Simulation summary

With DFT-LDA, we obtain for tetragonal RhPtNi₂Ge₂ (space group P4mm, tetragonal) (remark: doubtful: it includes the strain energy of another functional's geometry) a formation energy per atom of -0.45 eV atom⁻¹.

With DFT (r2SCAN), we obtain for orthorhombic Cs₂RuF₂I₂Br₂ (space group Fmmm, orthorhombic) a formation energy per atom of -1.65 eV atom⁻¹.